DFT results

[LAK on r2SCAN geometries] amorphous InGaZnO4 cooled from the melt at 270 K/ps, O atom (bonded to 1 In and 2 Ga; 3.43 Å from the defect) at an O vacancy (charge +2; the missing O was bonded to 2 In and 1 Ga; nearest metals In at 2.6 Å, In at 2.6 Å, Zn at 2.8 Å, In at 2.9 Å and Ga at 3.1 Å) (remark: such values missed their lab check; a learned potential made the glass): ¹⁷O NMR quadrupolar coupling parameter C_Q = 4.35 MHz